{"formula": "bare tetragonal SrTiO3(001), TiO2-ended", "case": "ordered monolayer of the alcohol C18H38O (R-OH → RO* + H*, R = octadecyl, H* on a surface anion)", "xc": "BEEF-vdW on rev-vdW-DF2 geometries", "remark": "not checked against measurements; a small difference, which magnifies errors; at one density or more, protons moved, so the layer isn't quite the equation's product", "reaction energy per added molecule (on going from 3.30 to 4.95 per nm², negative if favourable) [eV]": -1.8}
{"formula": "wurtzite GaN", "sg": "P63mc", "case": "Mn on Ga's site next to interstitial N, charge 0, spin 5/2, about C1 symmetry, nucleus: Ga with 4 N at 1.92 to 1.96 Å, 3.13 Å from the atom with the most spin", "xc": "r2SCAN on HSE06 geometries", "remark": "a state with opposed spins is lower; not HSE06's ground state; the sign means little, as η is near 1", "quadrupole coupling eQVzz/h of ⁶⁹Ga [MHz]": -7.07}
{"formula": "adsorbate-free Ru(0001)", "case": "band of the symmetric Ru-Mo stretch of Mo bonded to three Cl and four Ru (mixed with the motion of the slab's own bonds; Mo-Cl stretch of Cl bonded to Mo and Ru; one mode per cell) at the reacting site after the step MoCl4* → MoCl3* + Cl* (earlier: MoCl5 dissociates at its bond to Cl), computational cell 1.0 nm² in area", "xc": "PBEsol", "remark": "not checked against measurements; the product may have lower forms", "infrared intensity (per cell, field normal to the surface) [km/mol]": 0.0}
{"formula": "c-In2O3", "case": "titanium substitutional on indium adjacent to interstitial oxygen, charge +2, spin 1/2, on the In site with 6 O at a mean 2.19 Å, about C1 symmetry, nucleus: In with 6 O at 2.08 to 2.29 Å, 3.21 Å from the atom with the most spin", "xc": "r2SCAN on HSE06 geometries", "remark": "the isotropic part lacks core polarization", "isotropic ¹¹⁵In hyperfine coupling a [MHz]": -21.8, "axial ¹¹⁵In hyperfine coupling b (A∥ = a + 2b) [MHz]": -0.47}
{"formula": "protolytic elimination of HF from WOF4 + HBr to form WOBrF3 in the gas phase", "xc": "r2SCAN-D4//ωB97X-D3(BJ)", "remark": "the same calculation in ωB97M-V missed its lab check on transition metals' reaction enthalpies", "reaction enthalpy at 298 K [kJ/mol]": 31.4}
{"formula": "HfZrO4", "sg": "Pc, #7", "case": "lanthanum substitutional on zirconium adjacent to an yttrium substitutional on zirconium, polar orthorhombic phase, Hf and Zr in alternate (001) planes, charge -1, spin 1/2, about C1 symmetry, nucleus: O with 1 Zr at 2.12 Å, 2 Hf at 2.13 to 2.24 Å and 1 La at 2.44 Å, 4.64 Å from the atom with the most spin", "xc": "HSE06", "remark": "this charge is never the stable one", "principal ¹⁷O hyperfine value (smallest in size) [MHz]": -0.91, "principal ¹⁷O hyperfine value (middle in size) [MHz]": -0.92, "principal ¹⁷O hyperfine value (largest in size) [MHz]": -9.62, "core-polarization part of the isotropic ¹⁷O hyperfine coupling [MHz]": 2.41}
{"formula": "monoclinic ZrO2", "sg": "P21/c, #14", "case": "nitrogen substitutional on oxygen adjacent to a scandium substitutional on zirconium, charge +1, spin 1/2, on the O site with 3 Zr at a mean 2.09 Å, about C1 symmetry, nucleus: Zr with 7 O at 2.04 to 2.29 Å, 3.11 Å from the atom with the most spin", "xc": "HSE06", "remark": "the isotropic part is numerically unsure by about 3 MHz; the isotropic part lacks core polarization", "principal ⁹¹Zr hyperfine value (smallest in size) [MHz]": -15.1, "principal ⁹¹Zr hyperfine value (middle in size) [MHz]": -15.6, "principal ⁹¹Zr hyperfine value (largest in size) [MHz]": -23.9}
{"formula": "oxidation of the Ge–Ge bond in the Ge model cluster Ge(OH)F2-GeH3 by aqueous H2O2", "case": "explicit solvation by 3 extra waters, 1 molar etchant, oxidation in more than one elementary step", "xc": "ωB97M-V/C-PCM//B3LYP-D4", "remark": "this method missed its lab check; the change with temperature is unreliable; B3LYP-D4 and ωB97M-V disagree, so the saddle may be misplaced; a lower path may exist; ωB97M-V's barriers for Ge and SiGe are far above those from measured etch rates", "log10 of the Eyring rate per bond in s⁻¹ (80 °C, 1 mol/L of etchant)": -4.3}